DFT results

| Crystal | Space group | Functional | net magnetic moment μ [μ_B/atom] |
|---|---|---|---|
| rhombohedral Ir3S8 | No. 148 | DFT-r2SCAN | 0.00 |